compound, space group, method, CIELAB lightness L*, CIELAB red-green coordinate a*, b* value, metric chroma C*ab
GdOs₂Si₂ (gadolinium osmium silicide), "I4/mmm, No. 139", DFT (r2SCAN), 68, -1, 0.00, 1
Sr₂Ag₅Ga₄ intermetallic, "Fmmm, No. 69", DFT (r2SCAN), 83, 2, 3, 3
Ba4MgAg, P4/mmm, DFT (r2SCAN), 72, 5, 1, 5
Y₂Ni₂Rh₅Zn intermetallic, "P4/mbm, No. 127", DFT (r2SCAN), 83, 2, 6, 6
Ca₅Ga₄ intermetallic, "C2/m, No. 12", DFT (r2SCAN), 79, -3, 5, 6
Ca₃Pd₇Si₄ (calcium palladium silicide), "C2/m, No. 12", DFT (r2SCAN), 79, -1, 4, 4
LaPdZn₁₁ intermetallic, "C2/m, No. 12", DFT (r2SCAN), 86, -2, 2, 2
Ta₅Nb₄Pd intermetallic, "P4/mmm, No. 123", DFT (r2SCAN), 80, 2, 7, 7
YNi₂Al₃ intermetallic, "Cmcm, No. 63", DFT (r2SCAN), 73, 1, -1, 2
ZrCu₂ intermetallic, "P6/mmm, No. 191", DFT (r2SCAN), 84, 3, 9, 9
ZrTi2Fe, P4/mmm, DFT (r2SCAN), 80, 0.00, 3, 3
BaPd₂Au intermetallic, "R3̄m, No. 166", DFT (r2SCAN), 74, 0.00, 4, 4